Simulation summary

Q: What does DFT-r2SCAN give for Mg at the Σ17 (530)[001] symmetric tilt boundary in bcc Mo (Mo-site substitution at the loosest site, GB area per solute 0.87 nm²) (remark: this method missed its lab check)?
A: The solute segregation energy, referenced to a substitutional site in bulk Mo (negative values favour segregation) is -0.31 eV.